First-principles data

r2SCAN run on α-quartz SiO2 [P3221], interstitial B atom (B_i), net spin moment: 1 μB for charge 0, 0 μB for charge -1, metastable defect configuration for charge 0 (remark: one charge is never the lowest (negative U); one vibration describes it poorly; such values missed their lab check) finished: Huang Rhys factor (charge 0, from the geometry of charge -1) = 38, effective phonon energy (charge 0, along the 0/-1 configuration coordinate) = 31 meV, Huang Rhys factor (charge -1, from the geometry of charge 0) = 39, effective phonon energy (charge -1, along the 0/-1 configuration coordinate) = 42 meV, emission width at 0 K (hole capture at charge -1) = 0.57 eV
DD-r²SCAN run on wurtzite GaN [P63mc], N-site S paired with N-site O (S_N–O_N), net magnetization 1 μB (q = +1), 0 μB (q = 0) (remark: one charge is never the lowest (negative U); the pair isn't bound at some charges; one vibration describes it poorly; from an extrapolated curve; such values missed their lab check) finished: Huang Rhys factor (charge 0, from the geometry of charge +1) = 28
DD-r²SCAN run on diamond cubic Si, interstitial O atom paired with an interstitial N atom (O_i–N_i), net magnetization 0 μB (q = +1), 1 μB (q = 0) (remark: one charge is never the lowest (negative U); one vibration describes it poorly; such values missed their lab check) finished: Huang Rhys factor (charge +1, from the geometry of charge 0) = 16, effective phonon energy (charge +1, along the +1/0 configuration coordinate) = 48 meV, effective phonon energy (charge 0, along the +1/0 configuration coordinate) = 24 meV, emission width at 0 K (hole capture at charge 0) = 0.13 eV